DFT results

Compound, System, Functional, Remark, QCC C_Q for In-115 [MHz], Electric field gradient asymmetry parameter
low-density a-InGaZnO4 (ρ = 4.75 g/cm³), "In atom (bonded to 5 O at 2.05 to 2.51 Å), defect-free, quenched sample 1", r2SCAN meta-GGA, "such values missed their lab check, which had only other elements; a learned potential made the glass; the sign means little, as η is near 1", -137, 0.97